First-principles data

| crystal | space group | case | functional | result |
|---|---|---|---|---|
| cubic gallium(III) arsenide | - | point defect Vac_Ga×, 32-site supercell | DFT-r2SCAN | mean radial displacement of the defect's first coordination shell (positive outward) -0.140 Å; max. displacement of host atoms 0.140 Å |
| ordered Sn0.5Si0.5O2 | P2_1 | - | SevenNet-l3i5 (machine-learned potential) | polycrystalline shear modulus in the Voigt-Reuss-Hill approximation 13.98 GPa; aggregate Young's modulus Y (VRH) 25.63 GPa |